Formula, Space group, Functional, Result
Rh5ZrSc2Ge2, "P4/mbm, tetragonal", DFT-r2SCAN, n(Ge 4s) per atom summed over filled states 1.4; Ge 4s-band center vs. EF (occupied states) -9.98 eV; n(Ge 4p) per atom summed over filled states 2.8; Ge 4p-band center vs. EF (occupied states) -4.52 eV
TeSe3O, "P1, triclinic", r²SCAN+rVV10, n(Te 5s) per atom summed over filled states 1.6; barycentre of the filled part of the Te 5s band referenced to the valence band edge Ev -10.33 eV; n(Te 5p) per atom summed over filled states 2.5; barycentre of the filled part of the Te 5p band referenced to the valence band edge Ev -4.22 eV; n(Se 4p) per atom summed over filled states 4.0; barycentre of the filled part of the Se 4p band referenced to the valence band edge Ev -2.41 eV